Simulation summary

DD-RSH-CAM gives Ba substituting for Ta in ferroelectric LiTaO3 [R3c] (1 in 8) a calculated gap between filled and empty levels of 4.021 eV, a net spin moment of the cell of 3 μB and a largest spin moment on one atom of 0.685 μB. DFT-LDA predicts that a neutral selenium monovacancy (VSe) in a sheet of Ta2Te2Se (simulation box of 30 atoms) has a calculated gap between filled and empty levels of 0.000 eV.